bare (0001) surface of α-Al2O3, ordered monolayer of the carboxylic acid C7H5F9O2 (R-COOH → RCOO* + H*, R = 1H,1H,2H,2H-perfluorohexyl, H* on a surface anion), 2.56 molecules per nm², 1 per cell by rev-vdW-DF2 (remark: this kind of calculation missed its lab check; such changes were mostly too negative; includes a rearrangement of the surface) → coating-induced vacuum level shift without band bending -0.64 eV
clean tantalum (110) surface, ordered monolayer of the carboxylic acid C12H24O2 (R-COOH → RCOO* + ½ H2, R = undecyl), 3.72 molecules per nm², 2 per cell by rev-vdW-DF2 (remark: this kind of calculation missed its lab check; such changes were mostly too negative; a carboxylate has bent over, and binds through its carbon too) → work function difference (coated minus uncoated) -1.27 eV
bare Pt(111), ordered monolayer of the phosphonic acid C6H7O3P (R-PO(OH)2 → RPO3* + H2, R = phenyl), 3.75 molecules per nm², 1 per cell by BEEF-vdW on rev-vdW-DF2 geometries (remark: this kind of calculation missed its lab check; such changes were mostly too negative) → work function difference (coated minus uncoated) -1.48 eV
bare θ-TaN(0001), ending in Ta, ordered monolayer of the phosphonic acid C12H27O3P (R-PO(OH)2 → RPO3H* + ½ H2, R = dodecyl), 3.36 molecules per nm², 1 per cell by optB88-vdW on rev-vdW-DF2 geometries (remark: this kind of calculation missed its lab check; such changes were mostly too negative; noisy by about 0.05 eV; a packing that reacted further is lower, so the layer may not last) → work function difference (coated minus uncoated) -3.02 eV
pristine (10-10) face of GaN, ordered monolayer of the thiol C11H24OS (R-SH → RS* + H*, R = 11-hydroxyundecyl, H* on a surface anion), 3.04 molecules per nm², 1 per cell by BEEF-vdW on rev-vdW-DF2 geometries (remark: this kind of calculation missed its lab check; such changes were mostly too negative) → coating-induced vacuum level shift without band bending -0.44 eV
clean titanium (0001) surface, ordered monolayer of the amine C12H27N (R-NH2 → RNH2*, R = dodecyl), 3.85 molecules per nm², 2 per cell by optB88-vdW on rev-vdW-DF2 geometries (remark: this kind of calculation missed its lab check; r2SCAN+rVV10's magnetism here may be an artefact; such changes were mostly too negative; noisy by about 0.05 eV; without spin, though the layer may be magnetic) → work function difference (coated minus uncoated) -2.42 eV
anatase-type TiO2 with a clean exposed (101) plane, ordered monolayer of the carboxylic acid C7HF5O2 (R-COOH → RCOO* + H*, R = pentafluorophenyl, H* on a surface anion), 3.45 molecules per nm², 2 per cell by BEEF-vdW on rev-vdW-DF2 geometries (remark: this kind of calculation missed its lab check; such changes were mostly too negative) → coating-induced vacuum level shift without band bending 0.10 eV
clean iridium (111) surface, ordered monolayer of the alkyne C8H6 (R-C≡CH → RCC* + ½ H2, R = phenyl), 3.93 molecules per nm², 2 per cell by rev-vdW-DF2 (remark: this kind of calculation missed its lab check; such changes were mostly too negative) → work function difference (coated minus uncoated) -2.32 eV
clean silver (111) surface, ordered monolayer of the carboxylic acid C8H8O2 (R-COOH → RCOO* + ½ H2, R = benzyl), 3.97 molecules per nm², 2 per cell by BEEF-vdW on rev-vdW-DF2 geometries (remark: this kind of calculation missed its lab check; such changes were mostly too negative) → work function difference (coated minus uncoated) 0.10 eV
pristine (110) face of RuAl, ordered monolayer of the thiol C8H18S (R-SH → RS* + ½ H2, R = octyl), 3.99 molecules per nm², 1 per cell by BEEF-vdW on rev-vdW-DF2 geometries (remark: this kind of calculation missed its lab check; r2SCAN+rVV10's magnetism here may be an artefact; such changes were mostly too negative) → work function difference (coated minus uncoated) -1.11 eV
clean nickel (111) surface, ordered monolayer of the alcohol C8H18O (R-OH → RO* + ½ H2, R = octyl), 5.5 molecules per nm², 2 per cell by r2SCAN+rVV10 on rev-vdW-DF2 geometries (remark: this kind of calculation missed its lab check; such changes were mostly too negative) → work function difference (coated minus uncoated) -1.92 eV
uncoated beta-Ga2O3(010), ordered monolayer of the sulfonic acid C6H6O3S (R-SO3H → RSO3* + H*, R = phenyl, H* on a surface anion), 1.46 molecules per nm², 1 per cell by r2SCAN+rVV10 on rev-vdW-DF2 geometries (remark: this kind of calculation missed its lab check; such changes were mostly too negative) → coating-induced vacuum level shift without band bending -0.74 eV
pristine tetragonal W2N (001), isostructural with β-Mo2N, ordered monolayer of the carboxylic acid C7H6O2 (R-COOH → RCOO* + ½ H2, R = phenyl), 3.64 molecules per nm², 2 per cell by rev-vdW-DF2 (remark: this kind of calculation missed its lab check; such changes were mostly too negative; a carboxylate has bent over, and binds through its carbon too; a ring has leant over, and binds through its carbons) → work function difference (coated minus uncoated) -1.11 eV
bare Cu(110), ordered monolayer of the carboxylic acid C9H18O2 (R-COOH → RCOO* + ½ H2, R = octyl), 4.46 molecules per nm², 2 per cell by rev-vdW-DF2 (remark: this kind of calculation missed its lab check; such changes were mostly too negative; a thicker slab binds a little more weakly) → work function difference (coated minus uncoated) -0.34 eV
bare Au(111), ordered monolayer of the sulfonic acid C6H6O3S (R-SO3H → RSO3* + ½ H2, R = phenyl), 3.92 molecules per nm², 2 per cell by rev-vdW-DF2 (remark: this kind of calculation missed its lab check; such changes were mostly too negative; without the herringbone reconstruction) → work function difference (coated minus uncoated) -1.54 eV
rutile GeO2, clean (110) surface, ordered monolayer of the amine C18H39N (R-NH2 → RNH2*, R = octadecyl), 4.2 molecules per nm², 3 per cell by BEEF-vdW on rev-vdW-DF2 geometries (remark: this kind of calculation missed its lab check; sensitive to the slab's thickness; such changes were mostly too negative; not every molecule is bonded to the surface) → coating-induced vacuum level shift without band bending -2.97 eV
bare Pd(111), ordered monolayer of the amine C8H19N (R-NH2 → RNH2*, R = octyl), 5.09 molecules per nm², 1 per cell by optB88-vdW on rev-vdW-DF2 geometries (remark: this kind of calculation missed its lab check; r2SCAN+rVV10's magnetism here may be an artefact; such changes were mostly too negative; noisy by about 0.05 eV) → work function difference (coated minus uncoated) -3.24 eV
hydroxylated m-HfO2(-111), 2.3 terminal OH nm⁻² and 2.3 bridging OH nm⁻², ordered monolayer of the silanetriol C8H20O3Si (O-H* + R-Si(OH)3 → O-Si(OH)2R* + H2O, R = octyl), 2.29 molecules per nm², 1 per cell by BEEF-vdW on rev-vdW-DF2 geometries (remark: this kind of calculation missed its lab check; such changes were mostly too negative; the silanes aren't cross-linked; protons moved, so the layer isn't quite the equation's product; includes a rearrangement of the surface) → coating-induced vacuum level shift without band bending -1.30 eV
clean wurtzite ZnO(10-10), ordered monolayer of the thiol C11H24OS (R-SH → RS* + H*, R = 11-hydroxyundecyl, H* on a surface anion), 4.47 molecules per nm², 3 per cell by rev-vdW-DF2 (remark: this kind of calculation missed its lab check; such changes were mostly too negative) → coating-induced vacuum level shift without band bending -0.93 eV
pristine (10-10) face of AlN, ordered monolayer of the amine C4H11N (R-NH2 → RNH2*, R = butyl), 4.32 molecules per nm², 2 per cell by optB88-vdW on rev-vdW-DF2 geometries (remark: this kind of calculation missed its lab check; such changes were mostly too negative; protons moved, so the layer isn't quite the equation's product) → coating-induced vacuum level shift without band bending -0.37 eV
clean cobalt (0001) surface, ordered monolayer of the carboxylic acid C19H38O2 (R-COOH → RCOO* + ½ H2, R = octadecyl), 4.76 molecules per nm², 1 per cell by r2SCAN+rVV10 on rev-vdW-DF2 geometries (remark: this kind of calculation missed its lab check; such changes were mostly too negative) → work function difference (coated minus uncoated) -1.72 eV
bare tetragonal SrTiO3(001), TiO2-ended, ordered monolayer of the sulfonic acid C4H10O3S (R-SO3H → RSO3* + H*, R = butyl, H* on a surface anion), 4.95 molecules per nm², 3 per cell by optB88-vdW on rev-vdW-DF2 geometries (remark: this kind of calculation missed its lab check; such changes were mostly too negative) → coating-induced vacuum level shift without band bending -0.18 eV
pristine (110) face of NiAl, ordered monolayer of the thiol C11H25NS (R-SH → RS* + ½ H2, R = 11-aminoundecyl), 3.46 molecules per nm², 2 per cell by optB88-vdW on rev-vdW-DF2 geometries (remark: this kind of calculation missed its lab check; such changes were mostly too negative; noisy by about 0.05 eV) → work function difference (coated minus uncoated) -1.79 eV
pristine (100) face of MgO, ordered monolayer of the sulfonic acid C12H26O3S (R-SO3H → RSO3* + H*, R = dodecyl, H* on a surface anion), 3.79 molecules per nm², 1 per cell by optB88-vdW on rev-vdW-DF2 geometries (remark: this kind of calculation missed its lab check; such changes were mostly too negative) → coating-induced vacuum level shift without band bending 0.82 eV